Calculated properties

At the harmonic transition-state theory on optB88-vdW//rev-vdW-DF2 level, Rh(cod)(Cp)* + O* → Rh(cyclo[CCH₂CH₂CHCHCH₂CH₂CH])(Cp)* + OH* on Rh(100) (cod: 1,5-cyclooctadiene) (remark: the same calculation in rev-vdW-DF2 missed its lab check on barriers) shows a log10 of the forward rate constant in s⁻¹ (200 °C, per site at unit coverages) of -0.8, a log10 of the forward rate constant in s⁻¹ (300 °C, per site at unit coverages) of 1.5 and a log10 of the forward rate constant in s⁻¹ (400 °C, per site at unit coverages) of 3.2.
According to harmonic transition-state theory on RPBE//rev-vdW-DF2, the dissociation of adsorbed CF₃CHO into adsorbed CF₃CO and H on I-precovered Ir(111) (2.9 I atoms per nm²) (A = 1.03 nm²) (remark: only an estimate, as no saddle converged) has a log10 of the forward rate constant in s⁻¹ (200 °C) of 12.3, a log10 of the forward rate constant in s⁻¹ (300 °C) of 12.4, a log10 of the forward rate constant in s⁻¹ (400 °C) of 12.5 and a log10 of the backward rate constant in s⁻¹ (300 °C, per site at unit coverages) of 7.7.
At the harmonic transition-state theory on optB88-vdW//rev-vdW-DF2 level, the reaction Ru(acac)3* → Ru(CH₃C(O)CHC(CH₂)O)(acac)2* + H* on Ru(0001) precovered with 3.1 C₂H₅ per nm² (1.59 nm² cell, acac: acetylacetonate) (remark: the same calculation in rev-vdW-DF2 missed its lab check on clean surfaces' barriers; may be too fast, as any rise to the separated fragments isn't counted) shows a log10 of the forward rate constant in s⁻¹ (200 °C) of 8.3, a log10 of the forward rate constant in s⁻¹ (300 °C) of 9.1 and a log10 of the forward rate constant in s⁻¹ (400 °C) of 9.7.
At the harmonic transition-state theory on r²SCAN+rVV10//rev-vdW-DF2 level, the surface reaction MoOCl₄_ads → MoCl₄_ads + O_ads on Mo(321) with 7.2 × 10¹⁴ cm⁻² of preadsorbed CO (A = 1.11 nm²) (remark: the same calculation in rev-vdW-DF2 missed its lab check on clean surfaces' barriers; the layer rearranges into a higher form than its reference, and a lower one may exist; it may split as it lands; the saddle has no imaginary mode on a rigid slab; may be too fast, as any rise to the separated fragments isn't counted; further bonds break past the saddle) shows a log10 of the forward rate constant in s⁻¹ (200 °C) of 10.2, a log10 of the forward rate constant in s⁻¹ (300 °C) of 10.6 and a log10 of the forward rate constant in s⁻¹ (400 °C) of 10.9.
According to harmonic transition-state theory on r²SCAN+rVV10//rev-vdW-DF2, the reaction Zr(CH2)* → Zr* + CH2* on Al-terminated D023-ZrAl3(110) (remark: the same calculation in rev-vdW-DF2 missed its lab check on barriers) has a log10 of the forward rate constant in s⁻¹ (200 °C) of 3.4, a log10 of the forward rate constant in s⁻¹ (300 °C) of 5.1, a log10 of the forward rate constant in s⁻¹ (400 °C) of 6.3 and a log10 of the backward rate constant in s⁻¹ (300 °C, per site at unit coverages) of 5.7.
According to harmonic transition-state theory on optB88-vdW//rev-vdW-DF2, the reaction iPr-dad* → CH3CH(CH3)NCHCHNC(CH3)CH3* + H* on Ni/Si-terminated NiSi(010) (axes b < a < c) (iPr-dad: 1,4-diisopropyl-1,4-diazabutadiene) (remark: the same calculation in rev-vdW-DF2 missed its lab check on barriers) has a log10 of the forward rate constant in s⁻¹ (200 °C) of 5.0, a log10 of the forward rate constant in s⁻¹ (300 °C) of 6.3, a log10 of the forward rate constant in s⁻¹ (400 °C) of 7.3, a log10 of the backward rate constant in s⁻¹ (300 °C, per site at unit coverages) of 4.5 and a log10 of the reaction probability per collision from the gas (300 °C) of 0.0.